According to r2SCAN meta-GGA, an In atom (bonded to 6 O; 3.99 Å from the defect) at an O vacancy (charge 0; the missing O was bonded to 3 In; nearest metals In at 1.9 Å, In at 2.0 Å, In at 2.5 Å, Zn at 3.0 Å and Zn at 3.1 Å) in a-InZnO (In:Zn = 2:1) (remark: such values missed their lab check, which had only other elements; a learned potential made the glass) has a quadrupole coupling C_Q of ¹¹⁵In of -223 MHz and a field-gradient asymmetry η of 0.41.
According to r2SCAN meta-GGA, an In atom (bonded to 5 O; to 6 O without the defect; 3.60 Å from the defect) at an O vacancy holding two H (charge 0; as two H on metals; the missing O was bonded to 4 In; nearest metals In at 2.2 Å, In at 2.2 Å, In at 2.2 Å, In at 2.4 Å and In at 3.7 Å) in a-InGaO (In:Ga = 3:1) (remark: such values missed their lab check, which had only other elements; a learned potential made the glass; the sign means little, as η is near 1) has a quadrupole coupling C_Q of ¹¹⁵In of 268 MHz and a field-gradient asymmetry η of 0.94.
At the LAK on r²SCAN geometries level, an In atom (bonded to 5 O; 3.54 Å from the defect) at interstitial H (charge -1; as H on metal; nearest metals Ga at 1.7 Å, Zn at 1.7 Å, Ga at 2.4 Å, In at 2.9 Å and In at 2.9 Å) in amorphous In-Ga-Zn oxide (In:Ga:Zn = 3:2:1) (remark: such values missed their lab check, which had only other elements; a learned potential made the glass; usually not the lowest form at this charge) shows a quadrupole coupling C_Q of ¹¹⁵In of 262 MHz.
At the LAK on r²SCAN geometries level, an In atom (bonded to 5 O; 2.79 Å from the defect) at interstitial H (charge -1; as a hydroxyl; nearest metals In at 2.7 Å, In at 2.7 Å, In at 2.7 Å, In at 2.8 Å and Ga at 3.1 Å) in amorphous In-Ga-Zn oxide (In:Ga:Zn = 3:1:1) (remark: such values missed their lab check, which had only other elements; a learned potential made the glass; metals trap two of the electrons, and in HSE06 such forms are almost never as stable as charge +1; includes a lasting rearrangement of the glass; the sign means little, as η is near 1) shows a quadrupole coupling C_Q of ¹¹⁵In of -114 MHz.